Calculated properties

Crystal	Case	Functional	Remark	Result
bare Ru(0001)	C atom (bonded to H, 2 C and Ru; one of 5 alike) of intact adsorbed RuCpEt(CO)2, coverage 0.99 per nm²	RPBE ΔSCF on r2SCAN+rVV10 geometries	not checked against measurements; at best metastable, as a reacted form is lower	core-level C 1s binding-energy shift (relative to C bonded to H, 2 C and Ru in gaseous RuCpEt(CO)2, after adding the adsorbate-free surface's work function) -1.30 eV
α-cristobalite SiO2(101) with 4.9 single silanols per nm²	C atom (in C7H11HfO2; bonded to 3 H and C) of the adsorbed product of the step O-Hf(MeCp)2(OMe)* + H2O → O-Hf(MeCp)(OH)(OMe)* + MeCpH (earlier: Hf(MeCp)2Me(OMe) binds at O-H and loses Me as CH4), coverage 0.61 per nm²	r2SCAN ΔSCF on r2SCAN+rVV10 geometries	not checked against measurements; the product may have lower forms	core-level C 1s binding-energy shift (relative to C bonded to 3 H and C in gaseous Hf(MeCp)2Me(OMe)) 0.20 eV; initial-state part of the C 1s shift (relative to C bonded to 3 H and C in gaseous Hf(MeCp)2Me(OMe)) 0.69 eV; final-state (screening) part of the C 1s shift (relative to C bonded to 3 H and C in gaseous Hf(MeCp)2Me(OMe)) -0.49 eV
surface-hydroxylated (0001) α-Al2O3 (areal density of bridging OH = 15.3 nm⁻²)	C atom (in C8H10O2Ru; bonded to 3 H and C; one of 2 alike) of the adsorbed product of the step Ru(dmbd)(CO)3 → Ru(dmbd)(CO)2* + CO (dmbd = 2,3-dimethylbutadiene), surface coverage 0.73 nm⁻²	PBEsol ΔSCF on r2SCAN+rVV10 geometries	not checked against measurements; the product may have lower forms	core-level C 1s binding-energy shift (relative to C bonded to 3 H and C in gaseous Ru(dmbd)(CO)3) -1.10 eV
clean m-HfO2(001)	C atom (in CH3; bonded to 3 H, and to Hf of the surface) of reacted AlMe3 (split into C2H6Al (on Hf and O) and CH3 (on Hf)), surface coverage 0.95 nm⁻²	r2SCAN ΔSCF on r2SCAN+rVV10 geometries	not checked against measurements; the surface is metastable, as it has a lower form; other products may be lower	ΔE_B(C 1s) relative to gaseous Me3Al (reference C bound to 3 H and Al) -1.21 eV; initial-state C 1s CLS (ref.: C bonded to 3 H and Al in gas-phase TMA, AlMe3) 0.33 eV; final-state (screening) part of the C 1s shift (relative to C bonded to 3 H and Al in gaseous AlMe3) -1.54 eV
bare (110)-oriented molybdenum surface	C atom (bonded to 2 C and F, and to 2 Mo of the surface) of intact adsorbed hexafluorobutadiene, surface coverage 0.89 nm⁻²	RPBE ΔSCF on r2SCAN+rVV10 geometries	not checked against measurements; at best metastable, as a reacted form is lower	core-level C 1s binding-energy shift (relative to C bonded to 2 C and F in gaseous C4F6, after adding the adsorbate-free surface's work function) -3.55 eV
silicon (100) surface in the 2×1 reconstruction with one hydrogen atom bonded to each dimer atom	C atom (in C4F5; bonded to 2 F and C; 3.4 Å above the adsorbate-free surface's top heavy atom) of reacted hexafluorobutadiene (split into C4F5 (on Si) and F (on Si)), surface coverage 0.85 nm⁻²	PBEsol ΔSCF on r2SCAN+rVV10 geometries	not checked against measurements; other products may be lower; less sure, as electrons probably drifted into a level that the hole pulls down	ΔE_B(C 1s) relative to C coordinated by 2 F and one C in C4F6 gas -2.31 eV